Calculations on gaseous ZrCl3(Me-amd) (Me-amd: N,N'-dimethylacetamidinato) with PBE0-D3(BJ) yield a shortest Zr-Cl distance (centre to ligand) of 2.339 Å, a longest Zr-Cl distance (centre to ligand) of 2.375 Å, a shortest Zr-N distance (centre to ligand) of 2.172 Å, a longest Zr-N distance (centre to ligand) of 2.193 Å, an intrinsic atomic orbital charge on the central Zr of 1.36 e and a Bader charge on the central Zr of 2.45 e.
With ωB97X-D3(BJ), we obtain for gaseous ZrCl4(C2H4)⁺ (doublet, in loosely held pieces, cation of: tetrachloro(ethylene)zirconium) (remark: DFT may falsely share the charge between the ion's pieces) a shortest Zr-Cl distance of 2.278 Å and a shortest Zr-C distance of 3.932 Å.
With PBE0-D3(BJ), we obtain for gaseous ZrCl4(thf) (thf: tetrahydrofuran) a shortest Zr-Cl distance (centre to ligand) of 2.351 Å, a longest Zr-Cl distance (centre to ligand) of 2.363 Å, a Zr-O distance (centre to ligand) of 2.312 Å, an intrinsic atomic orbital charge on the central Zr of 1.29 e and a Bader charge on the central Zr of 2.44 e.